Formula & System & Functional & Remark & QCC C_Q for Zn-67 [MHz] \\
\hline
amorphous Ga-Zn oxide (Ga:Zn = 1:2) & Zn atom (bonded to 4 O at 1.90 to 2.06 Å), defect-free, quenched sample 6 & LAK on r2SCAN geometries & such values missed their lab check; a learned potential made the glass & 20.1 \\
non-crystalline Ga-Zn oxide of metal composition Ga:Zn = 1:5 & Zn atom (bonded to 4 O; 3.37 Å from the defect) at an O vacancy (charge 0; the missing O was bonded to 2 Ga and 1 Zn; nearest metals Ga at 1.6 Å, Ga at 1.8 Å, Zn at 2.5 Å, Zn at 3.0 Å and Zn at 3.4 Å) & HSE06 on r2SCAN geometries & such values missed their lab check; a learned potential made the glass & 21.6 \\